Computed values

Within ωB97X-D3(BJ), the gas-phase reaction Hf(CH3O)(MeCp)2(CH3) + cyclo[OSiH2OSiH2] → Hf(OSiH2OSiH2(cyclo[C(CH3)CHCHCHCH]))(CH3O)(MeCp)(CH3) (second reactant: a molecular model of a siloxane ring of two Si; surface modeled: silica) is found to have an activation entropy ΔS‡ at 298 K and 1 bar for the singlet pathway from isolated reactants of -176.7 J/(mol K) and a zero-point vibrational energy contribution to the enthalpy of activation from separated reactants along the singlet path of 0.7 kJ mol⁻¹.